DFT results

Crystal  Space group  Functional  Remark  ΔE_mix vs. C2/m RbGaCl₃ and C2/m RbGaBr₃ [meV per atom]
RbGaBrCl2  P1  HSE  doubtful: it includes the strain energy of another functional's geometry  0.351